Simulation summary

Crystal, Symmetry, System, Method, Remark, Result
amorphous 2:1:3 indium-gallium-zinc oxide, -, "Zn atom (bonded to 4 O at 1.96 to 2.05 Å) (the lower in coupling of 2 such), pristine structure from quench run 2", HSE06 on r2SCAN geometries, such values missed their lab check; a learned potential made the glass, quadrupole coupling C_Q of ⁶⁷Zn -19.6 MHz
reaction of adsorbed hfac with adsorbed CH₃CH₂OH to give adsorbed Hhfac and adsorbed CH₃CH₂O on Ir(111), -, "Hhfac: hexafluoroacetylacetone (enol), hfac: hexafluoroacetylacetonate", rev-vdW-DF2, -, O-H distance in the transition state (breaking bond) 1.53 Å; O-H distance in the transition state (forming bond) 1.07 Å; magnitude of the transition state's imaginary frequency (rigid slab) 145 cm-1; net Bader charge on the adsorbate in the transition state -1.06 e; zero-point correction to the forward barrier -0.06 eV
germanium–hydrogen bond scission in Ge(OH)₃-H on reaction with OH⁻ under aqueous conditions, -, "extra explicit waters: 3, etchant: 1 M, mechanism: associative", ωB97M-V/C-PCM//B3LYP-D4, this method missed its lab check; ωB97M-V's barriers for Ge and SiGe are far above those from measured etch rates, "Gibbs energy barrier at 25 °C (largest rise from the reactants or any minimum reached first) 85.0 kJ/mol; log10 of the Eyring rate per bond in s⁻¹ (25 °C, 1 mol/L of etchant) -2.1"
MgF₂, P4₂/mnm, "decohesion between adjacent (100) planes, rutile structure, cleaved between atomic layers 0.49 Å apart, both surfaces F-terminated", HSE06 on r2SCAN geometries, not checked against measurements, "relaxed work of separation (both faces together, in the 1×1 cell) 1.466 J/m²"
the gas-phase dissociative ionization e⁻ + CFBr → CF + Br⁺ + 2 e⁻, -, -, r2SCAN-D4//ωB97X-D3(BJ), -, thermochemical threshold energy at 0 K 14.66 eV
gaseous Co(MeCp)2⁻, -, "triplet, anion of: bis(methylcyclopentadienyl)cobalt", ωB97X-D3(BJ), -, Hirshfeld charge on the Co atom 0.09 e; Hirshfeld charge on each methylcyclopentadienyl ligand -0.54 e; Hirshfeld spin population on the Co atom 1.77; Hirshfeld spin population on each methylcyclopentadienyl ligand 0.11
oxygen interstitial (O_i) in a-In-Ga-Zn-O with In:Ga:Zn = 1:3:6, -, "at a site where it rests at charge 0 as a peroxide ion, with O bonded to Ga at 1.92 Å, Zn at 2.13 Å, Zn at 2.19 Å, and O bonded to Zn at 2.08 Å, Ga at 2.08 Å", HSE06 (relaxed in HSE06), "a learned potential made the glass; not checked against measurements, and a related check on crystals missed; one site in one model; includes a lasting rearrangement of the glass", transition level above valence band (0/-2) 1.28 eV
Chevrel phase CdMo₆Se₈, -, r2SCAN-optimized geometry, DFT-PBEsol, -, ballistic conductance per area (across the (0001) plane) 0.187 ×10¹⁵ S/m²; ballistic conductance per area (across the (10-10) plane) 0.178 ×10¹⁵ S/m²; ballistic conductance per area (across the (11-20) plane) 0.174 ×10¹⁵ S/m²; ballistic conductance per area (across the (10-11) plane) 0.179 ×10¹⁵ S/m²
4H-SiC, P6₃mc, "Na_{Si} center, 2a site, CN = 4 (C), d_avg = 1.88 Å", DD-RSH-CAM, -, transition level above valence band (+1/0) 0.63 eV; transition level below conduction band (+1/0) 2.70 eV; transition level above valence band (0/-1) 1.63 eV; transition level below conduction band (0/-1) 1.70 eV; transition level above valence band (-1/-2) 1.98 eV; transition level below conduction band (-1/-2) 1.36 eV
polar orthorhombic (Pca21) HfO2 with Al on 6.25% of the cation sites and Nb on 6.25% of the cation sites, -, "(001) film at 0% biaxial strain, one quasi-random Hf28Al2Nb2O64 cell", DFT-r2SCAN, not checked against measurements, lattice constant a 5.257 Å; lattice constant b 4.991 Å; lattice constant c 5.037 Å
"polar orthorhombic HfO₂ (space group Pca2_1) with compensating V_O on 3.12% of O sites and Sr on 6.25% of cation sites, the dopants filling adjacent cation planes normal to the b axis in turn", -, "σ = 0, Hf₃₀Sr₂O₆₂ simulation cell, monodomain, direction 1 = longest axis, direction 3 = +P defined from the fluorite structure", DFT-PBEsol, not checked against measurements, elastic constant C11 325 GPa; elastic constant C22 348 GPa; elastic constant C33 365 GPa; elastic constant C23 121 GPa; elastic constant C13 101 GPa; elastic constant C12 127 GPa
reaction AlH(EtCp)* → AlH* + (EtCp)* on Al/Co-terminated CoAl(110), -, -, RPBE//rev-vdW-DF2, "may include the slab's own magnetism; no saddle, and the path may rise further", energy of the proposed path's top above the adsorbed reactant 0.61 eV
Sn at the (10-12)[1-210] symmetric tilt grain boundary in hcp Ru, -, "substituting for Ru, 1.46 solute atoms per nm²", r2SCAN + Landauer transport, this method missed its lab check on pure metals' clean boundaries; may not be converged, specific resistance added to the clean boundary's 0.062 fΩ m²; specific resistance 0.606 fΩ m²; mean electron reflection probability 51.4 %; Landauer conductance per area 0.8473 ×10¹⁵ S/m²
CuAu-type InGaAs₂, -, "V_{As}–V_{In} center, ordered alloy, lowest-energy configuration for each charge state", DFT-HSE06, not checked against measurements, lowest principal value of the elastic dipole (positive if it expands the crystal) (charge 0) -6.6 eV; middle principal value of the elastic dipole (positive if it expands the crystal) (charge 0) -1.5 eV; highest principal value of the elastic dipole (positive if it expands the crystal) (charge 0) 1.1 eV
F-43m GaAs containing 6.9×10²⁰ cm⁻³ of Be_Ga defects (3.12% of Ga sites), -, "neutral dopants arranged periodically, fixed undoped r2SCAN cell, without spin-orbit interaction", LAK on r2SCAN geometries, the same calculation in HSE06 missed its lab check, rise of the absorption edge (undoped host with as many holes in rigid bands) 0.415 eV; optical effective mass (undoped host with as many holes in rigid bands) 0.426 m_e; unscreened plasma energy (undoped host with as many holes in rigid bands) 1.49 eV
"O₂ adsorption on Si₀.₅Ge₀.₅(100), each dimer OH-terminated at Si and H-terminated at Ge, in an alternating (zigzag) arrangement along the row", -, "molecular adsorption, coverage 0.82 nm⁻²", r2SCAN+rVV10, "the gap nearly closes, so it's sensitive to the cell and method; one random arrangement of the alloy; at best metastable, as a reacted form is lower in r2SCAN+rVV10; a bond of the surface opens", nonlocal dispersion term of the adsorption energy -0.17 eV; zero-point energy change on adsorption 0.06 eV; highest harmonic wavenumber of the adsorbate 792 cm-1
reaction Ir(acac)3* → Ir(acac)2* + acac* on Si-terminated IrSi(011) (axes b < a < c), -, acac: acetylacetonate, RPBE//rev-vdW-DF2, this method puts whole depositions too far uphill, reaction energy (each species adsorbed separately) -2.54 eV
NiAl, Pm3̄m, "defect complex of Ti_Al with off-centre C_Ni, CsCl-type, supercell with 108 lattice sites, 1.96 Å apart after relaxation, sites 2.48 Å apart in the perfect lattice, 3 host neighbours in common, C next to 1 Ni and 3 Al atoms", DFT-r2SCAN, -, change in the relaxation volume on pairing -0.2 Å³; largest displacement of a host atom 0.26 Å; Bader charge of Ti 1.45 e; shortest Ti-Ni distance 2.53 Å; displacement of Ti off the lattice site 0.12 Å; Bader charge of C -2.20 e
amorphous HfO₂ with 6.7 OH/nm², -, "reaction HfCp2Cl2 → HfC10H10Cl* + Cl* (HfCp2Cl2 = dichlorobis(cyclopentadienyl)hafnium), surface cell area 1.19 nm²", r2SCAN+rVV10, one patch of a glass that a learned potential made; the saddle covers only part of the step, Hf-Cl distance at the transition state (a bond that the reaction breaks) 2.49 Å; lower bound on the transition state's imaginary frequency 43 cm-1
gas-phase reaction Si(nPr)(NMe2)3 → SiH(NMe2)3 + propene, -, -, CCSD(T)//PBE0-D3(BJ), not checked against measurements, activation enthalpy at 298 K (one step) 339.4 kJ/mol
gas-phase reaction e + SnH₂(OH₂) → SnH(OH₂) + H⁺ + 2e, -, -, CCSD(T)//ωB97X-D3(BJ), not checked against measurements, thermochemical threshold energy at 0 K 16.35 eV
Ru interstitial in a-Si₂N₂O, -, "charge state 0, averaged over the lowest-energy site in each cell", HSE06 on r2SCAN geometries, not checked against measurements; a learned potential made the glass; the guest binds to a flaw of the glass in some cells; the glass settled further in some cells, solution energy (against a free Ru atom) -3.06 eV
gas-phase reaction Zr(tBu)(OMe)3 → Zr(OMe)3 + tBu, -, -, a collision-limit estimate on ωB97M-V//PBE0-D3(BJ), not checked against measurements, log10 of an upper bound on the high-pressure rate constant in s⁻¹ (200 °C) -7.1; log10 of an upper bound on the high-pressure rate constant in s⁻¹ (300 °C) -2.3; log10 of an upper bound on the high-pressure rate constant in s⁻¹ (400 °C) 1.1
1st TS for Si-Ge cleavage with OH⁻(aq) as the etching species and the SiH₂(OH)-Ge(GeH₃)₃ cluster standing in for SiGe, -, "3 further explicit waters, etchant at 1 mol/L, associative path; at this point: Si-O forms", ωB97M-V/SMD//B3LYP-D4, -, Si-Ge Wiberg bond order (bond to the leaving group) 0.92; intrinsic atomic orbital charge on the central Si 0.93 e; intrinsic atomic orbital charge on the leaving Ge -0.18 e; Si-O Wiberg bond order (forming bond) 0.11
Cu, Fm3̄m, "decohesion at a (111) layer of tantalum atoms substituting for copper, 4.52 Ta atoms/nm² (1 per 4 primitive surface cells), charge-neutral supercell, cleaved between atomic layers 2.06 Å apart", PBEsol on rescaled r2SCAN geometries, not checked against measurements, "change in the rigid work of separation per Ta atom (from the pure crystal's) 0.13 eV; peak traction (in rigid separation, estimated at r2SCAN's peak opening) 24.5 GPa; relative change in the peak traction (from the pure crystal's, estimated at r2SCAN's peak opening) 3.1 %"
amorphous In-Ga-Zn oxide (In:Ga:Zn = 4:1:1), -, "O atom (bonded to 2 In and 2 Zn at 1.97 to 2.29 Å), defect-free, quenched sample 2", r2SCAN with semicore states, "such values missed their lab check; a learned potential made the glass; the sign means little, as η is near 1", quadrupole coupling C_Q of ¹⁷O -3.18 MHz
the reaction AlH2(iPr-amd)* → AlH2* + iPr-amd* on Al-terminated θ-CuAl2(001), -, "iPr-amd: N,N'-diisopropylacetamidinate", r2SCAN+rVV10//rev-vdW-DF2, this method puts whole depositions too far uphill, reaction energy (each species adsorbed separately) 0.35 eV
reaction AlH(CF₃)(g) + e⁻ → AlH(g) + CF₃⁺(g) + 2e⁻, -, -, ωB97M-V//ωB97X-D3(BJ), not checked against measurements, thermochemical threshold energy at 0 K 10.72 eV
amorphous In-Zn mixed oxide with a molar In-to-Zn ratio of 2:1, -, "In atom (bonded to 5 O; 3.74 Å from the defect) at an O vacancy holding two H (charge 0; as two H on metals; the missing O was bonded to 2 In and 2 Zn; nearest metals In at 2.1 Å, Zn at 2.2 Å, Zn at 2.3 Å, In at 2.3 Å and Zn at 3.3 Å)", HSE06 on r2SCAN geometries, "such values missed their lab check, which had only other elements; a learned potential made the glass", quadrupole coupling C_Q of ¹¹⁵In 213 MHz
(111)-oriented bixbyite In₂O₃ with a clean surface, -, "ligand transfer O* + BBr3 → O-BBr2* + Br*, which hands Br to a top In atom (originally bonded to 5 O), 1.78 nm² supercell", r2SCAN+rVV10, not checked against measurements; a higher saddle may lie on the way; the barrier may be largely the molecule's release from another site; the ligand ends on another atom; the saddle covers only a later part of the step; the saddle covers only part of the step, reverse barrier 0.02 eV
gaseous Ga(vinyl)3, -, name: trivinylgallium, binary-encounter-Bethe (BEB) theory on Hartree-Fock orbitals with an ωB97M-V threshold, not checked against measurements, total electron-impact ionization cross section at 70 eV 17.5 Å²; total electron-impact ionization cross section at 100 eV 17.0 Å²; total electron-impact ionization cross section at 200 eV 13.5 Å²; total electron-impact ionization cross section at 500 eV 8.04 Å²; total electron-impact ionization cross section at 1000 eV 4.95 Å²
"amorphous SiO₂ surface with OSiMe3 and OH coverages of 2.1 and 2.1 nm⁻², respectively", -, "etch step (*O)3Si(OH) + H2O(g) → (*O)2Si(OH)2 + *OH (H2O breaking the Si-O back bond), four-coordinate Si site, Si-O = 1.60/1.61/1.62/1.65 Å in the initial state, 1.65 Å bond dissociates, 1.45 nm² periodic cell", rev-vdW-DF2//r2SCAN+rVV10, r2SCAN+rVV10 missed its lab check on barriers; a higher saddle may lie on the way; one patch of a glass that a learned potential made; one site of one small amorphous model, activation barrier (from the adsorbed state) 1.45 eV; transition-state energy (relative to the separated reactants) 0.95 eV; reverse barrier 1.01 eV